Formula  Symmetry  System  Method  Result  experiment
alpha-anhydrous beryllium sulfate  -  -  r2SCAN  formation energy -1.98 eV/atom  formation enthalpy = -288.05 kcal/mol (α, 298 K)
Ta2ReRu  Fm-3m  -  r2SCAN  net magnetic moment 0.00 μB/atom  -
LiCu6Zn3  P21/m  -  r2SCAN  density 7.98 g/cm³; energy above competing phases 22 meV/atom; cohesive energy 3.02 eV/atom; states at Fermi level 0.27 per eV per atom  -
ilmenite potassium metaantimonate  -  -  r2SCAN  depth of the self-trapped hole's level 2.86 eV; hole self-trapping energy 1.15 eV  -
Ti4NbGe3  I4/mcm  -  r2SCAN  computed band gap 0.00 eV  -
BaCu2SnS4 (barium copper tin sulfide)  I222  -  HSE06  computed least direct gap 2.01 eV; computed band gap with spin-orbit coupling 1.96 eV  BaCu2SnS4 (trigonal, P31): band gap = 1.96 eV, band gap = 1.88 eV
Sc2Mg2Ni  I4/mmm  (001) surface, nonmagnetic calculation  r2SCAN  surface energy 0.85 J/m2  -
Cu4Al3Sb(SO4)8  C2/m  -  r2SCANh  computed band gap 3.77 eV  -
Sb3Te2  P-3m1  -  r2SCAN  density 6.19 g/cm³; energy above competing phases 6 meV/atom; cohesive energy 2.51 eV/atom; states at Fermi level 0.03 per eV per atom  -
BiSc3S6  Pnma  (100) surface  r2SCAN  surface energy 0.58 J/m2  -
Hf2TiO6  P42/mnm  -  r2SCAN  shear modulus 112 GPa; Young's modulus 289 GPa  -
cubic cobaltosic oxide  -  neutral vacancy on the oxygen sublattice, O-rich chemical potentials  r2SCAN  formation energy 4.25 eV  -